Calculated properties

r2SCAN predicts that Ru8BeGa23 (C2/m) has a bulk modulus of 122 GPa.

r2SCAN+rVV10 predicts that cubic Ba6RuSn2 (Fm-3m, no. 225) has a bulk modulus of 22 GPa.

r2SCAN predicts that Ca4NiAu7 (P1) has a bulk modulus of 76 GPa.

r2SCAN gives IrPt20Cu7Au4 (P4/mmm) a bulk modulus of 231 GPa.

r2SCAN predicts that tetragonal Ba2LiScSi2 (P-4m2, no. 115) has a bulk modulus of 36 GPa.

PBEsol gives hexagonal Ge3NTi2 (P6_3/mmc, no. 194) a bulk modulus of 110 GPa.

r2SCAN+rVV10 predicts that orthorhombic CsNa2O4RbTi (Ima2, no. 46) has a bulk modulus of 38 GPa.

r2SCAN+rVV10 gives CsSc3S5 (P21/m) a bulk modulus of 48 GPa.

r2SCAN gives monoclinic Ag3Au5Pt4 (Cm, no. 8) a bulk modulus of 176 GPa.

r2SCAN gives tetragonal As2Co5FeMg2 (P4/mbm, no. 127) a bulk modulus of 130 GPa.

r2SCAN gives trigonal Sb3Sc6Te6Tl2 (P-31m, no. 162) a bulk modulus of 36 GPa.

r2SCAN gives orthorhombic As15Ba7GeKNi9Ru3Zn4 (Pmm2, no. 25) a bulk modulus of 59 GPa.